We ran BEEF-vdW on a tungsten-on-calcium substitution (W(Ca)) in CaY2Al9 (R-3m) (substituted fraction x = 1/4) (remark: doubtful) and found that its substitution energy E_sub is 2.61 eV.

We ran r²SCAN+rVV10 on Nb substituting for V in V3Co (Pm-3n) (1 in 24) and found that its substitution energy E_sub is 0.55 eV.

When Bi substituting for Sn (site 1 of 2) in Au4Hf2ZrSn4 (Fmm2) (1 in 12) is calculated with DFT-PBEsol, the substitution energy E_sub is 1.02 eV.

We ran PET-OMAD-S (machine-learned potential) on a silver-on-antimony substitution (Ag(Sb)) in ordered HfSb0.25As0.5P0.25 (P-6m2) (substituted fraction x = 1/4) and found that its substitution energy E_sub is 1.82 eV.

We ran DFT-r2SCAN on a hafnium-on-zirconium substitution (Hf(Zr)) in ordered Zr0.5Ti0.5MoSi2 (Pmm2) (substituted fraction x = 1/4) and found that its substitution energy E_sub is -0.02 eV.

When Ba substituting for K in KCuS (P63/mmc) (1 in 8) is calculated with DFT-HSE06 (remark: doubtful: it includes the strain energy of another functional's geometry), the substitution energy E_sub is 0.21 eV.

When a nickel-on-platinum substitution (Ni(Pt)) (8-fold site) in Pt2AuZn7 (P3m1) (substituted fraction x = 1/6) is calculated with r²SCAN-L (remark: doubtful: it includes the strain energy of another functional's geometry), the substitution energy E_sub is 1.38 eV.

When a gallium-on-cadmium substitution (Ga(Cd)) (site 3 of 3) in ordered Cd0.6Zn0.4S0.6Te0.4 (Cm) (substituted fraction x = 1/9) is calculated with DFT-HSE06 (remark: doubtful: it includes the strain energy of another functional's geometry), the substitution energy E_sub is 1.30 eV.

When In substituting for Hg (site 4 of 4) in Hg3Se2Te (Pmm2) (1 in 12) is calculated with mBEEF (remark: doubtful), the substitution energy E_sub is -0.55 eV.

We ran DFT-PBEsol on a zinc-on-platinum substitution (Zn(Pt)) in Pt6Pd2B (Fm-3m) (substituted fraction x = 1/24) and found that its substitution energy E_sub is -1.01 eV.

We ran DFT-r2SCAN on a tantalum-on-zirconium substitution (Ta(Zr)) (site 2 of 3) in Zr3W3Al2C4 (P3m1) (substituted fraction x = 1/12) and found that its substitution energy E_sub is 0.33 eV.

We ran DFT-r2SCAN on a magnesium-on-aluminum substitution (Mg(Al)) in Ti5Al2C3 MAX phase (substituted fraction x = 1/8) and found that its substitution energy E_sub is 1.15 eV.